We ran HSE06 on interstitial carbon close to the interface of SiO2 with the (1-100) face of 4H-SiC (d = 1.1 Å into a-SiO2 (interface 1), coordination 1 C + 1 O for charge +2 and 1 O + 2 Si for charge -2) (remark: one site in one model; its rebonding leaves an atom further out short of a bond; the defect moves or rebonds away from this site; its depth differs with its charge) and found that its nearest-neighbor distance of the C atom, to O, charge state +1 is 1.123 Å and its q_IAO(C), charge state +1 is 0.23 e.